First-principles data

Calculations on a Cd-for-Al substitution (next to 7 Al and 5 W) in W₂MoAl₈ [C2/m] (1/24 substitution) with SevenNet-0 (machine-learned potential) (remark: doubtful: it relaxed to a cell whose proportions differ from the given one's by over 8%) yield a substitution energy E_sub of 1.5 eV.
Calculations on the Ni₂CuAl₂ (112̄0) surface [R3m] (9.3 Å thick layer) with HSE06 (remark: doubtful: it includes the strain energy of another functional's geometry) yield a surface energy γ of 1.6 J/m².
Calculations on NiPdAl₂ [P2₁] with r2SCAN yield a near-Fermi-level density of states (DOS, window half-width ≈ 0.4 eV) of 0.325 states/eV per atom and a mixing energy relative to PdAl and NiAl in the P213 structure of 32.75 meV/atom.
Calculations on the CaRu₂Ga₃ (110) surface [Cmcm] (12.1 Å thick layer) with PBEsol yield a near-Fermi-level density of states (DOS, window half-width ≈ 0.2 eV) of 0.596 states/eV per atom.
Calculations on IrRh2Al4 [Cmmm] with SCAN yield a near-Fermi-level density of states (DOS, window half-width ≈ 0.4 eV) of 0.352 states/eV per atom.
With HSE06, we obtain for a neutral Pd antisite on the La site (next to 8 Cu and 4 Pd) in La₂PdCu₃ [Fmmm] (36-atom supercell) a near-Fermi-level density of states (DOS, window half-width ≈ 0.4 eV) of 0.471 states/eV per atom.
Calculations on HfNb₄C₃ [P6₃/mmc] with r2SCAN+D3(BJ)-ATM yield a near-Fermi-level density of states (DOS, window half-width ≈ 0.4 eV) of 0.531 states/eV per atom.
With HSE06, we obtain for Mg2YPd4Al [R-3m] a near-Fermi-level density of states (DOS, window half-width ≈ 0.2 eV) of 0.330 states/eV per atom.